PET-OMat-S (machine-learned potential) run on ZrTaSnS6 (No. 8) (remark: doubtful: it includes the strain energy of another functional's geometry) finished: E_f = -0.94 eV per atom
SevenNet-0 (machine-learned potential) run on ordered Ta0.5Nb0.5Te4 (No. 89) finished: E_f = -0.34 eV per atom